rev-vdW-DF2 gives surface SiH<sub>3</sub>N(CH<sub>3</sub>)<sub>2</sub> splitting into N(CH<sub>3</sub>)<sub>2</sub> and SiH<sub>3</sub>, all adsorbed, on Ni/Si-terminated NiSi(111) precovered with 1.7 CH<sub>2</sub>CHCH<sub>2</sub> per nm² (surface cell area 1.16 nm²) a N-Si distance in the transition state (breaking bond) of 2.50 Å, a magnitude of the transition state's imaginary frequency (rigid slab) of 170 cm-1, a net Bader charge on the adsorbate in the transition state of -0.62 e and a zero-point correction to the forward barrier of -0.03 eV.
HSE06 + transition-state theory with a kT/h prefactor gives a near-interface Ge dangling bond with three Ge back-bonds at GeO<sub>2</sub>/Ge(001) (1.5 Å into the Ge from interface 2, total charge 0, reaction: Ge-H + H2O → Ge-OH + H2) (remark: one path at one site in one model; the products have a lower arrangement; not checked against measurements) a log10 of the zero-point-corrected reverse rate per second (at 125 °C) of -5.8 and a log10 of the zero-point-corrected reverse rate per second (at 400 °C) of 2.1.
transition-state theory with Eckart tunneling on PBE0-D3(BJ)//ωB97X-D3(BJ) predicts that the gas-phase abstraction Rh(EtCp)(CO)2 + H → Rh(cyclo[C(CH2CH2)CHCHCHCH])(CO)2 + H2 (remark: not checked against measurements) has a log10 of the rate constant in cm³ molecule⁻¹ s⁻¹ (100 °C, high-pressure limit) of -14.7, a log10 of the rate constant in cm³ molecule⁻¹ s⁻¹ (200 °C, high-pressure limit) of -13.9, a log10 of the rate constant in cm³ molecule⁻¹ s⁻¹ (300 °C, high-pressure limit) of -13.3 and a log10 of the rate constant in cm³ molecule⁻¹ s⁻¹ (400 °C, high-pressure limit) of -12.9.
PBEsol on r2SCAN geometries predicts that vacancy-mediated migration of molybdenum in TiAl<sub>3</sub> (titanium trialuminide) in I4/mmm (starting from Mo_Al + V_Al, lowest-energy pair with Mo moved to the Ti site) (remark: not checked against measurements; a lower, disordered structure isn't counted; an upper bound; activation energies built on it missed their lab check) has a migration barrier (within the (001) plane) of 1.64 eV, a upper bound on the migration barrier (in all three dimensions) of 2.03 eV and a top of the highest hop in which the guest moves (above the lowest guest-vacancy pair) of 1.25 eV.